First-principles data

amorphous Si3N4 with 4.3 NH2 and 4.3 NH per nm², carrying the product of N-H* + Ru(EtCp)(dmpd) → N-Ru(EtCp)* + Hdmpd, reaction Ru(EtCp)* + H2 → RuH(EtCp)* + H* (with that H on an atom that held the fragment), 1.16 nm² supercell, gas pressure 10 Pa
functional: transition-state theory on r2SCAN+rVV10
remark: not checked against measurements; a higher saddle may lie on the way; an unconfirmed saddle; from a constrained structure, not a true saddle; its edge-sharing tetrahedra may be unusually reactive; one patch of a glass that a learned potential made; the precursor's own reaction is doubtful; the reference surface relaxed to a lower form; the slab has a lower form
log10 of the reverse rate constant in s⁻¹ (250 °C): 5.4

clean (001) surface of C54-TiSi$_2$, reaction Ru(tmm)(CO)3 → Ru(tmm)(CO)2* + CO* (Ru(tmm)(CO)3 = tricarbonyl(trimethylenemethane)ruthenium) at a full inhibitor layer of (dimethylamino)trimethylsilane (bound by SiMe3(NMe2) → SiC3H9* + C2H6N*; 1.3 per nm²), 1.57 nm² supercell, gas pressure 10 Pa
functional: transition-state theory on optB88-vdW//r2SCAN+rVV10
remark: not checked against measurements; from a constrained structure, not a true saddle; the inhibitors move aside, over an unknown barrier; the slab has a lower form; with estimated vibrations
log10 of the reverse rate constant in s⁻¹ (250 °C): 11.4
log10 of the forward rate per site in s⁻¹, ignoring the reverse reaction (250 °C): 4.2

bare Mo(110), reaction [C2H5O]* + HfCl4 → Cl* + [C2H5O]HfCl3 at a full inhibitor layer of ethanol (bound by EtOH → C2H5O* + ½ H2; 5.9 per nm²), less one molecule per cell,, 1.54 nm² cell, gas at 10 Pa
functional: transition-state theory on r2SCAN+rVV10
remark: not checked against measurements; from a constrained structure, not a true saddle; the reference layer relaxed to a lower form; the top may be a constrained point on the way into the layer; with estimated vibrations
log10 of the reverse rate constant in s⁻¹ (250 °C): -0.7
log10 of the reaction probability per collision (250 °C): -5.9

clean TiN(100), reaction [C2H3O2]* + WCl5 → Cl* + [C2H3O2]WCl4* at a full inhibitor layer of acetic acid (bound by AcOH → C2H3O2* + ½ H2; 5.6 per nm²), 1.78 nm² supercell, gas pressure 10 Pa
functional: transition-state theory on rev-vdW-DF2//r2SCAN+rVV10
remark: not checked against measurements; an unconfirmed saddle; each molecule is taken to wait as the bound ion; in the adsorbed product the ligand only bridges to the surface; with estimated vibrations
log10 of the reverse rate constant in s⁻¹ (400 °C): 10.4

clean a-HfO$_2$ surface, reaction HfCl4 → HfCl3* + Cl*, 1.19 nm² supercell, gas pressure 10 Pa
functional: transition-state theory on r2SCAN+rVV10
remark: this method missed its lab check on sticking probabilities; an unconfirmed saddle; one patch of a glass that a learned potential made; other bonds change too; with estimated vibrations
log10 of the reverse rate constant in s⁻¹ (250 °C): 9.9

bare Ru(0001), reaction C2H5O* + H2O → EtOH + OH* at a full inhibitor layer of ethanol (bound by EtOH → C2H5O* + ½ H2; 5.7 per nm²), 1.57 nm² cell, gas at 10 Pa
functional: transition-state theory on rev-vdW-DF2//r2SCAN+rVV10
remark: r2SCAN+rVV10 missed its lab check on layers' densities and losses; a barrierless path may exist
log10 of the reverse rate constant in s⁻¹ (250 °C): 13.0
log10 of the reaction probability per collision (250 °C): -2.4

non-crystalline Al$_2$O$_3$ with 7.2 surface OH groups per square nanometer, reaction MoCl5 → MoCl4* + Cl* at a full inhibitor layer of iodoethane (bound by EtI + H* → C2H5* + HI; 4.5 per nm²), less one molecule per cell,, 1.11 nm² supercell, gas pressure 10 Pa
functional: transition-state theory on rev-vdW-DF2//r2SCAN+rVV10
remark: not checked against measurements; a higher saddle may lie on the way; a product has no bond to the surface, and might desorb; a surface atom is drawn up, over an unknown barrier; an unconfirmed saddle; one patch of a glass that a learned potential made; other bonds change too; the slab has a lower form; with estimated vibrations
log10 of the reverse rate constant in s⁻¹ (400 °C): 2.1

clean W(110) surface, reaction PhPO3H2 → C6H6O3P* + H* (by O-H scission; PhPO3H2 = phenylphosphonic acid), 1.13 nm² supercell, gas pressure 10 Pa
functional: transition-state theory on r2SCAN+rVV10
remark: this method missed its lab check on sticking probabilities
log10 of the reverse rate constant in s⁻¹ (250 °C): -5.4
log10 of the reaction probability per collision (250 °C): 0.0

bare Cu(111), reaction Hf(MeCp)2Me(OMe) → Hf(MeCp)2(OMe)* + Me* (Hf(MeCp)2Me(OMe) = methoxo(methyl)bis(methylcyclopentadienyl)hafnium) at a full inhibitor layer of butanethiol (bound by BuSH → C4H9S* + ½ H2; 6.1 per nm²), less one molecule per cell,, 1.48 nm² cell, gas at 10 Pa
functional: transition-state theory on rev-vdW-DF2//r2SCAN+rVV10
remark: not checked against measurements; a lower path may exist; a product has no bond to the surface, and might desorb; a surface atom is drawn up, over an unknown barrier; an unconfirmed saddle; with estimated vibrations
log10 of the reverse rate constant in s⁻¹ (250 °C): 0.2

clean Pt(111) surface, reaction Ru(dmbd)(CO)3 → C9H9O3Ru* + H* (by C-H scission; Ru(dmbd)(CO)3 = tricarbonyl(2,3-dimethylbutadiene)ruthenium), 1.07 nm² supercell, gas pressure 10 Pa
functional: transition-state theory on optB88-vdW//r2SCAN+rVV10
remark: r2SCAN+rVV10 missed its lab check on sticking probabilities; its electronic state is in doubt; with estimated vibrations
log10 of the reverse rate constant in s⁻¹ (250 °C): 7.1
log10 of the reaction probability per collision (250 °C): 0.0

hydroxylated wurtzite ZnO(0001) (5.6 bridging OH/nm²), reaction SiMe3(NMe2) → SiMe3* + NMe2* (SiMe3(NMe2) = (dimethylamino)trimethylsilane), 1.08 nm² supercell, gas pressure 10 Pa
functional: transition-state theory on r2SCAN+rVV10
remark: this method missed its lab check on sticking probabilities; other bonds change too; the polar slab has an unscreened field; the saddle may be that of another motion
log10 of the reverse rate constant in s⁻¹ (250 °C): -2.1

clean Ta(110) surface, reaction HfCl4 → HfCl2* + Cl* + Cl* (in which further bonds part too), 1.23 nm² supercell, gas pressure 10 Pa
functional: transition-state theory on optB88-vdW//r2SCAN+rVV10
remark: r2SCAN+rVV10 missed its lab check on sticking probabilities; a higher saddle may lie on the way; other bonds change too
log10 of the reverse rate constant in s⁻¹ (250 °C): 10.6

amorphous SiO2 with 4.1 OH per nm², reaction O-H* + MoOCl4 → O-MoOCl3* + HCl at a full inhibitor layer of bis(dimethylamino)dimethylsilane (bound by SiMe2(NMe2)2 + H* → SiC4H12N* + C2H7N; 2.1 per nm²), 1.45 nm² cell, gas at 10 Pa
functional: transition-state theory on HSE06-D3(BJ)//r2SCAN+rVV10
remark: not checked against measurements; its electronic state is in doubt; one patch of a glass that a learned potential made; the slab has a lower form; with estimated vibrations
log10 of the reverse rate constant in s⁻¹ (400 °C): 10.5
log10 of the reaction probability per collision (400 °C): -9.1

non-crystalline Ta$_2$O$_5$ with 4.7 surface OH groups per square nanometer, reaction O-H* + Mo(NMe2)4 → O-Mo(NMe2)3* + HNMe2 (with further changes of bonds; Mo(NMe2)4 = tetrakis(dimethylamido)molybdenum), 1.27 nm² supercell, gas pressure 10 Pa
functional: transition-state theory on optB88-vdW//r2SCAN+rVV10
remark: r2SCAN+rVV10 missed its lab check on sticking probabilities; a spin crossing wasn't calculated; its electronic state is in doubt; one patch of a glass that a learned potential made; other bonds change too; the path was followed in a higher electronic state; the slab has a lower form; with estimated vibrations
log10 of the reverse rate constant in s⁻¹ (250 °C): -11.6